Calculated properties

a free-standing (001) film of 6 cation layers cut from antipolar orthorhombic (Pbca) Hf0.5Zr0.5O2, indexed on a 10.0 × 5.2 × 5.1 Å cell, Hf and Zr in alternate planes, at +3% biaxial strain, bare / LDA on r2SCAN+rVV10 geometries (remark: not checked against measurements; it may have no barrier to the lower form; only metastable) / specific surface energy (mean of both faces, relative to the equally strained crystal): 1.78 J/m2 / E − E_bulk(monoclinic P21/c, unstrained): 675.8 meV per cation / unsigned vacuum potential jump ΔV_vac between opposite faces: 0.14 eV